Compound	Symmetry	System	Functional	Remark	Result
ordered SrIn$_{0.5}$Ga$_{1.5}$Ag$_{2}$	P$\bar{4}$m2	-	GGA-PBEsol	-	electronic DOS in a window of about ±0.4 eV centered on the Fermi energy 0.503 states/eV per atom
rubidium lithium selenide RbLiSe	P4/nmm	(1 0 0)-oriented surface, 16.0 Å film	SCAN	-	theoretical direct gap E$_{g}$,dir 2.740 eV
Ru-Co-Ni compound RuCo$_{5}$Ni	R3m	(11$\bar{2}$0)-oriented surface, 3.8 Å film	r²SCAN	-	average nearest-neighbor distance 2.304 Å; z$_{max}$ − z$_{min}$ of the slab's atomic positions 2.405 Å; shortest interatomic contact 2.195 Å
Mg-Sc-Au compound MgScAu$_{2}$	P6$_{3}$/mmc	neutral V$_\text{Au}$, 32-atom cell	HSE03	-	electronic DOS in a window of about ±0.4 eV centered on the Fermi energy 0.486 states/eV per atom
ZrTiAu2In4	Cmmm	-	SOGGA	-	electronic DOS in a window of about ±0.4 eV centered on the Fermi energy 0.471 states/eV per atom; enthalpy of mixing ΔH$_{mix}$ from the P4/mmm end members TiAuIn$_{2}$ and ZrAuIn$_{2}$ 5.489 meV atom⁻¹
ordered LaIn$_{0.2}$Al$_{0.8}$	P4/mmm	neutral V$_\text{La}$ (site 3 of 3), 40-atom cell, from the pure elements	r2SCAN+SOC	doubtful: it includes the strain energy of another functional's geometry	defect formation energy 1.98 eV
Y$_{6}$Ge$_{2}$As$_{3}$Se	P$\bar{1}$	neutral As$_\text{Ge}$, 36-atom cell, from the pure elements	GGA-PBEsol	-	defect formation energy -1.71 eV
calcium cobalt oxide CaCoO	P4$_{2}$/mmc	-	optB88-vdW	-	net magnetization 0.33 μ_B/atom
In4NPAs2	Pmm2	neutral P-on-In antisite (next to 2 N), 32-atom cell	HSE	-	theoretical largest spacing between adjacent energy levels near the Fermi level 0.635 eV; theoretical E$_{gap}$ (HOMO-LUMO) 0.635 eV
ordered Ba$_{0.5}$Sr$_{0.25}$Ca$_{0.25}$S	P2/m	-	GGA-PBEsol	-	low-frequency dielectric constant 13.8
Ti5Al2N3	R-3m	neutral Ti interstitial, 40-atom cell	HSE	-	electronic DOS in a window of about ±0.4 eV centered on the Fermi energy 0.350 states/eV per atom
Zr-Al compound Zr$_{2}$Al$_{3}$	Fdd2	W$_\text{Zr}$, 1 in 12	HSE	-	electronic DOS in a window of about ±0.4 eV centered on the Fermi energy 0.326 states/eV per atom
Zr3TiMo2N6	C2/m	-	HSE	-	theoretical bandgap energy 0.00 eV
Zr-Zn compound Zr$_{2}$Zn$_{3}$	P4/mbm	neutral V$_\text{Zn}$ (4-fold site), 30-atom cell	r²SCAN	-	electronic DOS in a window of about ±0.4 eV centered on the Fermi energy 0.484 states/eV per atom
ordered Sc$_{0.1}$In$_{0.3}$Ga$_{0.2}$Al$_{0.4}$N	C2	-	GGA-PBEsol	doubtful: it relaxed to a cell whose proportions differ from the given one's by over 8%	volume per atom 12.4 A^3/atom
ordered InAs$_{0.5}$Sb$_{0.5}$	P1	neutral V$_\text{Sb}$ (site 1 of 2), 32-atom cell	r²SCAN	-	mean outward relaxation of the nearest neighbours around the defect -0.221 Å; max. displacement of host atoms 0.672 Å